DFT results

1. wurtzite AlN [P63mc], Ag on Al's site, charge +1, spin 3/2, about C3v symmetry, nucleus: N with 3 Al at 1.88 to 1.90 Å and 1 Ag at 2.12 Å, 2.12 Å from the atom with the most spin, mean of 3 alike: PBEsol on HSE06 geometries isotropic ¹⁴N hyperfine coupling a 4.05 MHz, axial ¹⁴N hyperfine coupling b (A∥ = a + 2b) 5.72 MHz, quadrupole coupling eQVzz/h of ¹⁴N 3.46 MHz, net spin on the atom (in its Voronoi cell) 0.445 electrons